| Formula | Case | Functional | Remark | NQCC C_Q for ¹⁷O [MHz] |
|---|---|---|---|---|
| a-InGaZnO4 obtained at a quenching rate of 3 K ps⁻¹ | O atom (bonded to 2 In, 1 Ga and 1 Zn; 3.86 Å from the defect) at an O vacancy (charge 0; the missing O was bonded to 3 In and 1 Zn; nearest metals Zn at 1.7 Å, In at 1.8 Å, In at 2.6 Å, In at 3.1 Å and In at 3.3 Å) | HSE06 on r2SCAN geometries | such values missed their lab check; a learned potential made the glass | 4.55 |